DFT results

* bare TiN(100), (1,3-cyclohexadiene)(p-cymene)ruthenium adsorbed on a full inhibitor layer of acetic acid (bound by AcOH → C2H3O2* + ½ H2; 5.6 per nm²), less one molecule per cell,, 1.78 nm² cell: r2SCAN+rVV10 minimum H(molecule)–Ti(surface) distance 2.51 Å, z-position of the precursor Ru relative to the top heavy atom of the undisturbed layer 1.6 Å, q_Bader of the adsorbed molecule 0.01 e